First-principles data

1. Zr₄TaWAu₂ (space group P4/mmm), periodic 1/1 multilayer: SevenNet-l3i5 (machine-learned potential) K0 135 GPa
2. La₂ZnCdSi₂ (space group Pc), periodic 2/2 multilayer: PET-MAD-S 1.6 (machine-learned potential) K0 66 GPa
3. Rb₂Zn₂AsP (space group P-3m1), periodic 2/2 multilayer: PBEsol K0 37 GPa
4. FeCoPt₆ (space group Fm-3m), periodic 1/1 multilayer: PET-OMat-S (machine-learned potential) K0 185 GPa